Computed values

r2SCAN meta-GGA run on orthorhombic NbVMo3 (Cmcm, orthorhombic), (010) facet, 15.6 Å film finished: mean nearest-neighbor separation = 2.662 Å, slab thickness between the outermost nuclei = 14.04 Å, shortest interatomic distance = 2.589 Å
TM run on cubic Fr2WF6 (Fm-3m, cubic), neutral vacancy on the Fr sublattice, 36-atom cell (remark: doubtful: the average over energy may be far from the value at the Fermi level itself, and can even change the other way) finished: N(E) within ~0.4 eV of EF = 0.960 states/eV per atom
DFT (PBEsol) run on tetragonal Y2Au2Pb (P4_2/mnm, tetragonal), (100) facet, 15.9 Å film finished: surface energy σ = 1.3 J/m²
r2SCAN meta-GGA run on tetragonal Mg2Ir5AlB2 (P4/mbm, tetragonal), neutral Mg-on-Ir antisite defect (4-fold site), 40-atom cell finished: N(E) within ~0.4 eV of EF = 0.235 states/eV per atom